the reactant complex of the gas-phase oxidative addition Ru(chd)(CO)2 + HBr → RuH(chd)Br(CO)2, singlet; chd: 1,3-cyclohexadiene
functional: PW6B95-D3(BJ)//ωB97X-D3(BJ)
remark: not checked against measurements
relative enthalpy ΔH at 298 K (isolated reactants taken as zero): -42.7 kJ/mol

the reactant complex of the gas-phase ligand exchange Ti(CH3CH(CH3)O)4 + Al(CH3)3 → Ti(CH3CH(CH3)O)3(CH3) + Al(CH3CH(CH3)O)(CH3)2, singlet
functional: PW6B95-D3(BJ)//ωB97X-D3(BJ)
remark: not checked against measurements
relative enthalpy ΔH at 298 K (isolated reactants taken as zero): -110.3 kJ/mol